{"compound": "the reaction cyclo[CH(CH2CH3)CH2CH2CH2CH2CH2]* → cyclo[C(CH2CH3)CH2CH2CH2CH2CH2]* + H* on Ru(10-15)", "method": "harmonic transition-state theory on RPBE//rev-vdW-DF2", "remark": "the reactant is unbound in this method, so this means little", "decadic logarithm of the forward rate coefficient in s⁻¹ at 200 °C": 3.8, "decadic logarithm of the forward rate coefficient in s⁻¹ at 300 °C": 5.3, "decadic logarithm of the forward rate coefficient in s⁻¹ at 400 °C": 6.4}
{"compound": "surface dissociation step NHNH(ad) → 2 NH(ad) on molybdenum(111)", "method": "harmonic transition-state theory on rev-vdW-DF2", "remark": "this method missed its lab check on barriers", "decadic logarithm of the forward rate coefficient in s⁻¹ at 200 °C": 10.8, "decadic logarithm of the forward rate coefficient in s⁻¹ at 300 °C": 11.2, "decadic logarithm of the forward rate coefficient in s⁻¹ at 400 °C": 11.5, "base-10 logarithm of the per-site reverse rate constant in s⁻¹ at 300 °C and unit coverages": -7.6, "log10 of the reactive uptake coefficient per gas-surface collision at T = 300 °C": 0.0}